reaction Co(CH2CHCH2)(CO)3(g) + 1/4 chd(g) → Co(s) + 3/4 C6H6(g) + 3 CO(g) + 5/4 H2(g), chd: 1,3-cyclohexadiene
functional: ωB97M-V with measured sublimation enthalpies
remark: this method missed its lab check
ΔH_298K for the reaction: -0.23 eV